Calculated properties

r2SCAN molecular dynamics gives the recoil ejection of Si(OH) from the surface of reconstructed OH-terminated a-SiO<sub>2</sub> surface (kick along the outward normal to the group Si(OH) as a whole, which has 3 Si-O bonds to the surface and whose Si lies 1.69 Å below the highest atom, 1.45 nm² cell at 0 K, one trajectory after a recoil of 25.65 eV) (remark: a learned potential made the glass) a maximum attractive force on the departing Si(OH) of 11.83 eV/Å, a Si(OH) rise at max. force of 1.01 Å, a Si(OH) exit angle relative to the normal as it clears the surface of 31 °, an in-plane centre-of-mass kinetic energy of the Si(OH) group as it comes free of 1.10 eV, a ro-vibrational KE of Si(OH) upon detachment from the surface of 0.60 eV and a kinetic energy in the slab upon escape of the Si(OH) species of 2.32 eV.